{"formula": "β-Si3N4", "sg": "P63/m, #176", "case": "P-on-Si substitution paired with a C-on-Si substitution, q = -3", "xc": "DFT-r2SCAN", "Bader charge of one Si atom 3.0 Å from the defect center [e]": 3.07, "Bader charge of one N atom 3.2 Å from the defect center [e]": -2.31, "Bader charge of one Si atom 3.3 Å from the defect center [e]": 3.09, "Bader charge of one Si atom 3.4 Å from the defect center [e]": 3.07, "Bader charge of one N atom 3.6 Å from the defect center [e]": -2.31, "Bader charge of one Si atom 3.8 Å from the defect center [e]": 3.08}
{"formula": "InAs", "sg": "F-43m, #216", "case": "Si_In at the (110) APB, translated along the interface relative to the ideal geometry, total charge +1", "xc": "DFT-r2SCAN", "net atomic charge of Si from Bader analysis, site nearest the fault plane [e]": 0.66, "distance between silicon and its closest atom, for Si on the site nearest the fault plane [angstrom]": 2.405, "Bader charge on Si in the bulk-like region far from the fault [e]": 1.07, "Si nearest-neighbour distance far from the fault plane [angstrom]": 2.412}
{"formula": "α-quartz SiO2", "case": "O self-interstitial paired with H in an interstitial position, q = +1", "xc": "DFT-r2SCAN", "Bader charge of one Si atom 2.8 Å from the defect center [e]": 3.23, "Bader charge of one O atom 2.9 Å from the defect center [e]": -1.61, "Bader charge of one Si atom 2.9 Å from the defect center [e]": 3.23, "avg. Bader charge (2 O sites, 3.0 Å from defect center) [e]": -1.62, "avg. Bader charge (2 O sites, 3.1 Å from defect center) [e]": -1.61, "Bader charge of one Si atom 3.1 Å from the defect center [e]": 3.23}
{"formula": "IrAl", "sg": "Pm-3m, #221", "case": "Si_Al at the (110) APB, 1/2[1-11] shift, after a sideways translation away from the ideal geometry", "xc": "DFT-r2SCAN", "net atomic charge of Si from Bader analysis, site nearest the fault plane [e]": 1.08, "distance between silicon and its closest atom, for Si on the site nearest the fault plane [angstrom]": 2.469, "Bader charge on Si in the bulk-like region far from the fault [e]": 1.27, "Si nearest-neighbour distance far from the fault plane [angstrom]": 2.541, "V_rel (far from the fault) [Å³]": -0.7}
{"formula": "clean Si(100)-p(2×2) with buckled dimers", "case": "surface Si atom (bonded to 3 Si, and to Si of the adsorbate; 0.2 Å below the adsorbate-free surface's top heavy atom) beside reacted SiMe3(OH) (split into C3H9Si (on Si) and OH (on Si)), coverage 0.85 × 10¹⁴ cm⁻²", "xc": "r²SCAN on r²SCAN+rVV10 geometries", "remark": "other products may be lower", "ground-state q_Bader(Si) [e]": -0.13, "q_Bader(Si) with the core hole (hole charge included) [e]": -1.48}
{"formula": "4H-SiC", "sg": "P63mc", "case": "interstitial C next to interstitial C, 4H polytype, charge 0, on the C site with 4 Si at 1.88 to 1.90 Å, atom: Si with 5 C at 1.71 to 2.16 Å, 1.7 Å from the defect", "xc": "DFT-r2SCAN", "Si Bader charge q (ground state) [e]": 2.78, "Δq_Bader(Si) relative to the pristine bulk [e]": 0.05}
{"formula": "bare (100) face of MgO", "case": "Si atom (bonded to 3 C and Cl) of intact adsorbed SiMe3Cl, coverage 0.71 × 10¹⁴ cm⁻²", "xc": "r²SCAN on r²SCAN+rVV10 geometries", "remark": "at best metastable, as a reacted form is lower", "ground-state q_Bader(Si) [e]": 2.81, "q_Bader(Si) with the core hole (hole charge included) [e]": 1.88, "screening electrons gained by the adsorbate with the core hole (Bader count, which overstates charge transfer)": 0.09}
{"formula": "bare C54-TiSi2(001)", "case": "Si atom (in H7NSi3; bonded to 3 H and N, and to Ti of the surface) of reacted trisilylamine (split into H8NSi3 (on Si and Ti) and H (on Si and Ti)), coverage 0.64 per nm²", "xc": "r²SCAN on r²SCAN+rVV10 geometries", "remark": "the thin slab distorts; the surface is metastable, as it has a lower form; other products may be lower", "ground-state q_Bader(Si) [e]": 2.68, "q_Bader(Si) with the core hole (hole charge included) [e]": 1.83, "screening electrons gained by the adsorbate with the core hole (Bader count, which overstates charge transfer)": 0.72}
{"formula": "AlN(10-10) surface with every topmost Al capped by one NH2 and every topmost N by one H", "case": "Si atom (in ClH2Si; bonded to 2 H and Cl, and to 2 N of the surface) of the adsorbed product of the step N-H* + SiH2Cl2 → N-SiH2Cl* + HCl, coverage 1.08 × 10¹⁴ cm⁻²", "xc": "r²SCAN on r²SCAN+rVV10 geometries", "remark": "the product may have lower forms", "ground-state q_Bader(Si) [e]": 2.82, "q_Bader(Si) with the core hole (hole charge included) [e]": 2.24, "screening electrons gained by the adsorbate with the core hole (Bader count, which overstates charge transfer)": 0.54}
{"formula": "Ir(111) (clean surface)", "case": "Si atom (bonded to 3 C and Cl) of intact adsorbed SiMe3Cl, coverage 0.98 × 10¹⁴ cm⁻²", "xc": "r²SCAN on r²SCAN+rVV10 geometries", "remark": "at best metastable, as a reacted form is lower", "ground-state q_Bader(Si) [e]": 2.78, "q_Bader(Si) with the core hole (hole charge included) [e]": 1.84, "screening electrons gained by the adsorbate with the core hole (Bader count, which overstates charge transfer)": 0.44}
{"formula": "Ru(0001), with a quarter layer of O in hcp hollows (2×2)", "case": "Si atom (bonded to H and 3 C) of intact adsorbed SiHMe3, coverage 0.99 per nm²", "xc": "r²SCAN on r²SCAN+rVV10 geometries", "remark": "at best metastable, as a reacted form is lower", "ground-state q_Bader(Si) [e]": 2.74, "q_Bader(Si) with the core hole (hole charge included) [e]": 1.74, "screening electrons gained by the adsorbate with the core hole (Bader count, which overstates charge transfer)": 0.44}
{"formula": "Rh(111) (clean surface)", "case": "Si atom (in C2H6NSi; bonded to N, and to 3 Rh of the surface) of reacted SiH3(NMe2) (split into C2H6NSi (on Rh) and 3 × H (on Rh)), coverage 1.01 × 10¹⁴ cm⁻²", "xc": "r²SCAN on r²SCAN+rVV10 geometries", "remark": "other products may be lower", "ground-state q_Bader(Si) [e]": 1.83, "q_Bader(Si) with the core hole (hole charge included) [e]": 0.90, "screening electrons gained by the adsorbate with the core hole (Bader count, which overstates charge transfer)": 1.77}